Simulation summary

Within vdW-DF2, AlEt3 adsorbed on bare Ti(0001) (coverage 0.84 per nm², intact) (remark: at best metastable, as a reacted form is lower in r2SCAN+rVV10) is found to have a shortest bond from adsorbate Al to surface Ti of 2.79 Å.

Within r2SCAN+rVV10, AlMe2(OiPr) adsorbed on bare C54-TiSi2(001) (molecular adsorption, coverage 0.64 nm⁻²) (remark: the thin slab distorts; the surface is metastable, as it has a lower form; a bond of the surface opens) is found to have a shortest bond from adsorbate Al to surface Ti of 2.92 Å, a shortest bond from adsorbate C to surface Ti of 2.40 Å, a shortest bond from adsorbate Al to surface Si of 2.60 Å, a shortest bond from adsorbate H to surface Ti of 2.09 Å, a shortest bond from adsorbate O to surface Ti of 2.08 Å and a largest change in Al-O bond length on adsorption of 0.187 Å.

Al(CH3CH(CH3)O)I adsorbed on Al-terminated Al3Ti(110) was studied in rev-vdW-DF2, where its shortest bond from adsorbate Al to surface Ti equals 2.60 Å, its shortest bond from adsorbate Al to surface Al equals 2.78 Å, its shortest bond from adsorbate O to surface Al equals 1.92 Å, its C-C bond length within the adsorbate equals 1.52 Å, its Al-O bond length within the adsorbate equals 1.85 Å and its C-O bond length within the adsorbate equals 1.47 Å.

Within rev-vdW-DF2, the Al(CH<sub>3</sub>CH(CH<sub>2</sub>)CH<sub>3</sub>)Br<sub>2</sub> surface species on γ-TiAl(110) cut so that Al forms the outermost layer is found to have a shortest bond from adsorbate Al to surface Ti of 2.80 Å, a shortest bond from adsorbate Al to surface Al of 2.92 Å, a shortest bond from adsorbate Br to surface Al of 2.48 Å, a longest Al-Br bond length within the adsorbate of 2.66 Å, a Al-C bond length within the adsorbate of 2.00 Å and a C-C bond length within the adsorbate of 1.53 Å.